Computed values

GLLB-SC predicts that monoclinic Mo4Se2STe5 [Cm, no. 8] has a mean electron mass of 0.85 electron masses.
vdW-DF-cx gives substitutional silicon on the carbon site in hexagonal V4AlC2P [P-6m2, no. 187] (1 in 8) a density of states within about 0.4 eV of the Fermi level of 0.542 states/eV per atom.
SevenNet-l3i5 (machine-learned potential) predicts that trigonal Pb2SnSTe2 [P-3m1, no. 164] (remark: without LO-TO splitting) has a top optical phonon of 181 cm⁻¹.
PBEsol predicts that substitutional germanium on the silicon site in tetragonal MgLaRhSi2 [I-4m2, no. 119] (1 in 10) has a density of states within about 0.4 eV of the Fermi level of 0.490 states/eV per atom.
mBEEF gives the (100) surface of BaPd2InAl [P4/nmm] (6.8 Å film) a density of states within about 0.2 eV of the Fermi level of 0.538 states/eV per atom.
PET-OMat-S (machine-learned potential) predicts that monoclinic Cd2Mg2STe3 [Cm, no. 8] has a volume of 32.4 Å³ per atom.
PET-OMAD-S+D3(BJ) (machine-learned potential) gives a (10-10) slab of hexagonal caesium hydride [P63/mmc, no. 194] (14.9 Å film) a surface energy of 0.33 J/m².
PBEsol predicts that the neutral fluorine self-interstitial in trigonal Na2MoF6 [P-31m, no. 162] (27-atom cell) has a density of states within about 0.4 eV of the Fermi level of 0.396 states/eV per atom, a spin polarisation near the Fermi level of 99.93 %, a net spin moment of the cell of 5 μB and a largest spin moment on one atom of 1.120 μB.